Y2IrI2 (space group P-3m1); r²SCAN+rVV10; magnetization M 0.00 μB/atom
RbNaCd₂Sb₂ (space group P3̄m1, #164); HSE06; calculated min. direct gap 0.40 eV
SrCdO₂ (space group I4₁/amd, #141); HSE06; ΔEf -1.90 eV atom⁻¹
C₃SeCl (space group Pma2, #28); r²SCAN+D4; density 2.86 g/cm³; decomposition energy (negative if stable) 380 meV/atom
MgBe₂Cl₆ (space group P1̄, #2); time-dependent LDA; position of the main maximum of −Im(1/ε) in TD-DFT 21.3 eV
MgZrSe₂ (space group P6₃/mmc, #194); r2SCAN; calculated min. direct gap 1.07 eV
AuAsTe₂ (space group P3m1, #156); HSE06; calculated min. direct gap 0.52 eV; density 7.86 g/cm³
K₂TeSe₃ (space group Pnma, #62); r²SCAN+rVV10; magnetization M 0.00 μB/atom
Li₂GeSiO₅ (space group P1, #1); r²SCAN+rVV10; atomic volume 11.8 Å³/atom
URe₂B₂C (space group Immm, #71); r2SCAN; density 14.19 g/cm³; decomposition energy (negative if stable) 135 meV/atom; cohesive energy per atom 7.02 eV atom⁻¹; Fermi-level density of states 0.38 per eV per atom
YIrC₂ (space group Amm2, #38); anisotropic Eliashberg theory in PBEsol; superconducting transition temperature from anisotropic Eliashberg theory 0.6 K
WSb₂O₆ (space group Pc, #7), gap: HSE06, wavelength: 1310, thickness: 500; r²SCAN with independent particles and HSE06's gap, at long wavelengths; independent-particle refractive index in the long-wavelength limit 2.30; long-wavelength birefringence in the independent-particle approximation 0.147; vs experiment: WSb2O6 (tungstibite, P21212): refractive index 2.285 (single crystal, at 589 nm, least principal value)
RbSm₂CuS₄ (space group Cmcm, #63); HSE06 (remark: 4f levels left out); calculated band gap Eg 1.85 eV
MoRhSi (space group Pnma, #62); r2SCAN; largest atom-resolved magnetic moment 0.52 Bohr magnetons; μ_0M_s 0.00 T; magnitude of the spin polarization at the Fermi level 0.0 %; energy gain of the FM state over the most stable alternative spin configuration -8 meV per magnetic atom
HfTe3 (space group Cmcm); r2SCAN; flat-surface solar absorptance 49 %; plasmonic figure of merit −ε′/ε″ at 633 nm 0.00; reflectance at 633 nm 43 %; daylight transmittance at a film thickness of 10 nm 29 %
NaCa2ReO6 (space group R-3); HSE06; calculated band gap Eg 3.73 eV